HSE06+D3(BJ) predicts that LuScS2Br2 [Pmm2] has a computed band gap of 3.22 eV.